Simulation summary

| Compound | Case | Theory | Remark | Result |
|---|---|---|---|---|
| pristine amorphous Al$_2$O$_3$ surface | ligand transfer O* + TiF4 → O-TiF3* + F*, which hands F to a top Al atom (originally bonded to 3 O), in-plane supercell area: 1.11 nm2 | r2SCAN+rVV10 | includes a rearrangement of the surface; one patch of a glass that a learned potential made | bond length of the newly formed F–Al bond in the product state 1.66 Å; bond length of the newly formed Ti–O bond in the product state 1.86 Å |
| Mo(110) without adsorbates | one impact of a neutral 25 eV Kr atom, incidence along the surface normal, lateral distance 0.87 Å to an Mo at the top and 0.84 Å to an Mo 2.1 Å below the top, slab temperature 0 K, at peak projectile force | r2SCAN molecular dynamics | one trajectory, not a mean | force on the bombarding species 39.9 eV/Å; nearest-neighbour projectile–Mo separation d$_{NN}$ 1.76 Å; signed depth of the projectile from the uppermost host atom (positive downward) -1.30 Å; projectile's kinetic energy 7.90 eV |
| Si-Si bond rupture of Si(OH)F-Si under attack by HF (with H$_3$O⁺) in aqueous solution, on an edge of a ten-atom cage of silicon with H caps, as on a (100) face (cluster model) | associative mechanism, 3 additional explicit waters, preformed etchant complex at 1 mol/L | r2SCAN-D4/SMD//B3LYP-D4 | this method missed its lab check; in ωB97M-V/SMD it lies below a neighboring minimum, so is no barrier from that side | free energy at 25 °C of the third activated complex (2 hydrogen transfers) with the separated reactants taken as zero 63.6 kJ mol⁻¹ |
| hydrogen interstitial (H_i) in amorphous In-Ti oxide with In:Ti = 5:1 | site average | HSE06 | a learned potential made the glass; not checked against measurements; some of its traps are shallow in r2SCAN, and may ionise in a larger cell | total energy of the O–H configuration with two electrons trapped nearby minus that of the hydride, both at charge -1 -0.64 eV |